When C8H14O4 (P2_1/c) is calculated with r2SCAN+rVV10, the formation energy is -0.42 eV per atom.

When SrPdGe2 (R-3m) is calculated with r²SCAN, the formation energy is -0.65 eV per atom.

When Y5Ge3S (P63/mcm) is calculated with r²SCAN, the formation energy is -1.29 eV per atom.

When Y3RhO6 (R-3) is calculated with r²SCAN, the formation energy is -3.12 eV per atom.

We ran r2SCAN+rVV10 on Cs2Tl3Br5 (C2/m) and found that its formation energy is -1.34 eV per atom.

We ran r²SCAN on Li2YScPd2Sn2 (P-4m2) and found that its formation energy is -0.84 eV per atom.

When La3BiCu2O8 (P4mm) is calculated with r²SCAN, the formation energy is -2.42 eV per atom.

When MnIn2F5 (Pbcn) is calculated with r2SCAN+U, the formation energy is -2.39 eV per atom.

When Rh6Zn5Ga (Cmmm) is calculated with r²SCAN, the formation energy is -0.53 eV per atom.

We ran r²SCAN on Sc3Ni3Al (Cmcm) and found that its formation energy is -0.53 eV per atom.

When Pt5SnP (P4/mmm) is calculated with r²SCAN, the formation energy is -0.41 eV per atom.

When ordered Ba0.5Sr0.5Zn (P4/mmm) is calculated with r²SCAN, the formation energy is -0.15 eV per atom.

We ran r2SCAN+rVV10 on HgIn2ThBr6 (P1) and found that its formation energy is -1.24 eV per atom.

When Nb4FeGe (P4/mcc) is calculated with r²SCAN, the formation energy is -0.17 eV per atom.

When Sr2RhIrSn4 (Amm2) is calculated with r²SCAN, the formation energy is -0.64 eV per atom.

We ran r²SCAN on Ta4AuC2S (P-6m2) and found that its formation energy is -0.66 eV per atom.

When CrNi2Pt (P4/mmm) is calculated with r²SCAN, the formation energy is -0.16 eV per atom.

We ran r²SCAN on Ba6Mg23 (Fm-3m) and found that its formation energy is -0.08 eV per atom.

When HfZrTiPd4As4 (Pm) is calculated with r²SCAN, the formation energy is -0.82 eV per atom.

When BaCdAsI (R-3m) is calculated with r2SCAN+rVV10, the formation energy is -1.22 eV per atom.

When β-TeI (C2/m) is calculated with r2SCAN+rVV10, the formation energy is -0.09 eV per atom. In the lab, TeI (α, P-1) shows a formation enthalpy of -7.91 kJ/mol, or -0.041 eV/atom (298.15 K, e.m.f.).

When Er2Ni3Si5 (Ibam) is calculated with r²SCAN, the formation energy is -0.81 eV per atom.

We ran r2SCAN+rVV10 on SnAs (I4mm) and found that its formation energy is -0.09 eV per atom.

When CuMgF6 (P312) is calculated with r²SCAN, the formation energy is -2.17 eV per atom.